Simulation summary

At the LAK on r²SCAN geometries level, an O atom (bonded to 1 In, 1 Ga and 1 Zn; 3.32 Å from the defect) at an O vacancy holding one H (charge -1; as H on metal; the missing O was bonded to 2 Ga and 1 Zn; nearest metals Ga at 1.8 Å, Ga at 1.9 Å, Zn at 2.4 Å, Zn at 3.1 Å and Zn at 3.3 Å) in low-density amorphous InGaZnO4 (5.24 g/cm³) (remark: such values missed their lab check; a learned potential made the glass; metals trap two of the electrons, and in HSE06 such forms are almost never as stable as charge +1) shows a C_Q(¹⁷O) of 5.03 MHz.